First-principles data

Ag<sub>5</sub>Ni<sub>2</sub>Sb<sub>2</sub>O<sub>10</sub> (C2/m, monoclinic) | r2SCAN+U | density: 6.68 g/cm³ | energy above competing phases: 31 meV/atom
BaCd(N<sub>3</sub>)<sub>4</sub> (I-42m, tetragonal) | r²SCAN | energy of formation: 0.14 eV/atom